- an O vacancy with added S near the interface of orthorhombic Hf0.5Zr0.5O2(100) on amorphous SiO2, 0.7 Å into the orthorhombic Hf0.5Zr0.5O2 from interface 1: DFT-HSE06 (remark: one site in one model; this method missed its lab check) isotropic S-33 hyperfine coupling constant of the atom with the largest spin density, charge state +1 58.5 MHz